## the aqueous cleavage of the Si-N bond of Si(CH3)3-NHSiH3 (a cluster model of SiCN) by H3PO4 with H3O⁺, 3 further explicit waters, etchant at 1 mol/L, its parts already together, direct path with no adduct
PBE0-D3(BJ)/SMD//B3LYP-D4 results
remark: this method missed its lab check; the change with temperature is unreliable; ωB97M-V's Si-N barriers are far below those from measured etch rates
log10 of the Eyring rate constant per bond (s⁻¹) at 80 °C and 1 M preassociated etchant: 7.3
log10 of the Eyring rate constant per bond (s⁻¹) at 160 °C and 1 M preassociated etchant: 6.8

## the aqueous oxidation of the Si-H bond of Si-H at a corner of a ten-atom cage cut from silicon and capped with H, as on a (111) face (a cluster model of silicon) by H2O2 with HCl, 3 further explicit waters, etchant at 1 mol/L, its parts already together, one-step oxidation
ωB97M-V/C-PCM//B3LYP-D4 results
remark: this method missed its lab check; the change with temperature is unreliable; B3LYP-D4 and ωB97M-V disagree, so the saddle may be misplaced; probably too high, as this functional overestimates saddles with a long O-O bond
log10 of the Eyring rate constant per bond (s⁻¹) at 80 °C and 1 M preassociated etchant: -9.1

## aqueous cleavage of the Ti-N bond of Ti(OOH)(OH)2-NHTi(OH)3 (a cluster model of titanium nitride in peroxide) by water, hydrolyzed in pure water, 3 more waters included explicitly
ωB97M-V/C-PCM//B3LYP-D4 results
remark: this method missed its lab check; the change with temperature is unreliable; the metal has fewer neighbors than in many solids, so may react far more easily than its film; the metal may hold too few waters; ωB97M-V's barriers on metals are below measured ones; forms with a further bridge, which can be much lower, were left out
common logarithm of the transition-state theory (TST) rate per bond per second in pure water at 80 °C: 9.3

## aqueous Zr-O scission with H3PO4 as the etching species (Zr(OH)2F-OZr(OH)3 cluster for ZrO2), plus 3 explicit H2O, etchant conc. 1 M, route beginning with attachment of the incoming group to the metal
ωB97M-V/C-PCM//B3LYP-D4 results
remark: this method missed its lab check; the change with temperature is unreliable; the metal has fewer neighbors than in many solids, so may react far more easily than its film; the metal may hold too few waters; ωB97M-V's barriers on metals are below measured ones; forms with a further bridge, which can be much lower, were left out
log₁₀(k_TST/s⁻¹) per bond (80 °C, [etchant] = 1 M): 3.1
log₁₀(k_TST/s⁻¹) per bond (160 °C, [etchant] = 1 M): 4.9

## aqueous cleavage of the Si-Sb bond of SiH2(OH)-SbH2 (a cluster model of antimony-doped silicon) by F⁻ with NH4⁺, explicit solvation by 3 extra waters, 1 molar etchant in preassociated form, associative channel
LC-ωPBE-D3(BJ)/SMD//B3LYP-D4 results
remark: this method missed its lab check; the change with temperature is unreliable; the vibrations don't confirm a saddle
log10 of the Eyring rate constant per bond (s⁻¹) at 80 °C and 1 M preassociated etchant: 5.4

## oxidation of the Si–Ge bond in Si(GeH3)2(OH)-GeH3 (a cluster model of SiGe) by aqueous H2O2 in the presence of HF, +3 explicit H2O, [preassociated etchant] = 1 M, stepwise oxidation
PBE0-D3(BJ)/SMD//B3LYP-D4 results
remark: this method missed its lab check; the change with temperature is unreliable; a structure keeps a stray imaginary mode; ωB97M-V's barriers for Ge and SiGe are far above those from measured etch rates
log10 of the Eyring rate constant per bond (s⁻¹) at 80 °C and 1 M preassociated etchant: -0.7

## H3PO4-assisted hydrolysis of the Si–N bond in the SiBN cluster model SiF3-NHBH2 in aqueous solution, plus 3 explicit H2O, etchant conc. 1 M, proceeding associatively
ωB97M-V/C-PCM//B3LYP-D4 results
remark: this method missed its lab check; the change with temperature is unreliable; ωB97M-V's Si-N barriers are far below those from measured etch rates
log₁₀(k_TST/s⁻¹) per bond (80 °C, [etchant] = 1 M): -0.7
log₁₀(k_TST/s⁻¹) per bond (160 °C, [etchant] = 1 M): -0.2

## aqueous In-As scission with HF as the etching species (In(OH)2(H2O)-AsH2 cluster for InAs), plus 2 explicit H2O, etchant conc. 1 M, route beginning with attachment of the incoming group to the metal
r²SCAN-D4/SMD//B3LYP-D4 results
remark: this method missed its lab check; the change with temperature is unreliable; the metal has fewer neighbors than in many solids, so may react far more easily than its film; the metal may hold too few waters; ωB97M-V's barriers on metals are below measured ones
log₁₀(k_TST/s⁻¹) per bond (80 °C, [etchant] = 1 M): -0.7

## Si-O bond scission in Si(CH3)2(OH)-OSiH3 (low-k SiCOH cluster model) by aqueous F⁻ in the presence of NH4⁺, explicit solvation by 3 extra waters, 1 molar etchant in preassociated form, associative channel
LC-ωPBE-D3(BJ)/SMD//B3LYP-D4 results
remark: this method missed its lab check; the change with temperature is unreliable
log10 of the Eyring rate constant per bond (s⁻¹) at 80 °C and 1 M preassociated etchant: -0.8

## the aqueous cleavage of the Si-Si bond of SiF3-SiH2F (a cluster model of silicon) by HF, 3 further explicit waters, etchant at 1 mol/L, associative path
LC-ωPBE-D3(BJ)/SMD//B3LYP-D4 results
remark: this method missed its lab check; the change with temperature is unreliable
log₁₀(k_TST/s⁻¹) per bond (80 °C, [etchant] = 1 M): -4.3

## aqueous B(OH)F-OSi(OH)3 + H2O reaction with NH3 assistance (B-O cleavage, borosilicate glass cluster model), plus 3 explicit H2O, etchant conc. 1 M, proceeding associatively
r²SCAN-D4/SMD//B3LYP-D4 results
remark: this method missed its lab check; the change with temperature is unreliable
log₁₀(k_TST/s⁻¹) per bond (80 °C, [etchant] = 1 M): 5.8

## Si-N cleavage reaction in silicon nitride wet etching by aqueous HF2⁻ (model cluster Si(NH2)3-NH2), plus 2 explicit H2O, etchant conc. 1 M, proceeding associatively
PBE0-D3(BJ)/SMD//B3LYP-D4 results
remark: this method missed its lab check; the change with temperature is unreliable; ωB97M-V's Si-N barriers are far below those from measured etch rates
log₁₀(k_TST/s⁻¹) per bond (80 °C, [etchant] = 1 M): 4.6

## Si(OSiH3)(SiH3)2-H + ClO⁻ reaction in water oxidizing the Si-H bond (cluster model of silicon's native oxide), stepwise oxidative pathway, 1 M etchant, 3 added explicit waters
LC-ωPBE-D3(BJ)/SMD//B3LYP-D4 results
remark: this method missed its lab check; the change with temperature is unreliable; only the oxidant's O transfer was searched, and its Cl transfer may be much faster
log₁₀(k_TST/s⁻¹) per bond (80 °C, [etchant] = 1 M): -1.3

## wet-etch step in which aqueous OH⁻ breaks the Hf-O bond of the HfO2 cluster model Hf(OH)3-OHf(OH)3, hydrolysis reaction, 4 additional explicit waters, etchant concentration 1 mol/L
PBE0-D3(BJ)/SMD//B3LYP-D4 results
remark: this method missed its lab check; the change with temperature is unreliable; the metal has fewer neighbors than in many solids, so may react far more easily than its film; the metal may hold too few waters; ωB97M-V's barriers on metals are below measured ones; forms with a further bridge, which can be much lower, were left out
log₁₀(k_TST/s⁻¹) per bond (80 °C, [etchant] = 1 M): 4.2

## H3O⁺-mediated Si–O bond hydrolysis in Si(CH3)3–OH (low-k SiCOH cluster model) in aqueous solution, microsolvated by 3 additional H2O, c(etchant) = 1 mol/L, direct path without an adduct
PBE0-D3(BJ)/SMD//B3LYP-D4 results
remark: this method missed its lab check; the change with temperature is unreliable; a lower path may exist; probably too high, as the hydronium must stay beside the bond
log₁₀(k_TST/s⁻¹) per bond (80 °C, [etchant] = 1 M): 0.9
log₁₀(k_TST/s⁻¹) per bond (160 °C, [etchant] = 1 M): 1.8

## Si–Si cleavage step in silicon wet etching by aqueous OH⁻ with N(CH3)4⁺ (cluster model SiH(OH)2-SiH3), explicit solvation by 3 extra waters, 1 molar etchant in preassociated form, associative channel
PBE0-D3(BJ)/SMD//B3LYP-D4 results
remark: this method missed its lab check; the change with temperature is unreliable; rough, as its top isn't a saddle
log10 of the Eyring rate constant per bond (s⁻¹) at 80 °C and 1 M preassociated etchant: 4.6

## Si-Si bond oxidation by H2SO5 in water (silicon cluster model Si(SiH3)(OH)2-SiH3), 3 additional explicit water molecules, 1 M preassociated etchant, single-step oxidation
PBE0-D3(BJ)/SMD//B3LYP-D4 results
remark: this method missed its lab check; the change with temperature is unreliable
log10 of the Eyring rate constant per bond (s⁻¹) at 80 °C and 1 M preassociated etchant: -1.5
log10 of the Eyring rate constant per bond (s⁻¹) at 130 °C and 1 M preassociated etchant: -0.9

## aqueous oxidation of the Si-Si bond of SiH-Si at a corner of a ten-atom cage cut from silicon and capped with H, as on a (111) face (a cluster model of silicon) by H2O2 with F⁻, +3 explicit H2O, [preassociated etchant] = 1 M, stepwise oxidation
r²SCAN-D4/SMD//B3LYP-D4 results
remark: this method missed its lab check; the change with temperature is unreliable
log10 of the Eyring rate constant per bond (s⁻¹) at 80 °C and 1 M preassociated etchant: 0.5

## the aqueous cleavage of the Si-Si bond of SiH(OH)-SiH2 in the ring SiH(OH)(SiH2)5 (a cluster model of amorphous silicon) by HF2⁻, 3 further explicit waters, etchant at 1 mol/L, associative path
r²SCAN-D4/SMD//B3LYP-D4 results
remark: this method missed its lab check; the change with temperature is unreliable
log₁₀(k_TST/s⁻¹) per bond (80 °C, [etchant] = 1 M): 3.6

## SiH2F-SiH3 + HF + H3O⁺ (aqueous Si–Si cleavage, Si cluster model), explicit solvation by 3 extra waters, 1 molar etchant in preassociated form, associative channel
ωB97M-V/C-PCM//B3LYP-D4 results
remark: this method missed its lab check; the change with temperature is unreliable
log10 of the Eyring rate constant per bond (s⁻¹) at 80 °C and 1 M preassociated etchant: -10.2

## Si-H scission by HF2⁻ (aq., SiH(GeH3)(OH)-H cluster for SiGe), plus 3 explicit H2O, etchant conc. 1 M, proceeding associatively
PBE0-D3(BJ)/SMD//B3LYP-D4 results
remark: this method missed its lab check; the change with temperature is unreliable
log₁₀(k_TST/s⁻¹) per bond (80 °C, [etchant] = 1 M): 2.6

## the aqueous cleavage of the Ti-N bond of TiF3-NH2 (a cluster model of the oxidised surface of a nitride of Ti) by HF, 3 further explicit waters, etchant at 1 mol/L, a path on which the metal first binds the new group
LC-ωPBE-D3(BJ)/SMD//B3LYP-D4 results
remark: this method missed its lab check; the change with temperature is unreliable; the metal has fewer neighbors than in many solids, so may react far more easily than its film; the metal may hold too few waters; ωB97M-V's barriers on metals are below measured ones
log₁₀(k_TST/s⁻¹) per bond (80 °C, [etchant] = 1 M): 3.5